First-principles data

crystal; space group; theory; V/N [Å³ per atom]
HfRu₄Ge₃; Pmmm; DFT (r2SCAN); 14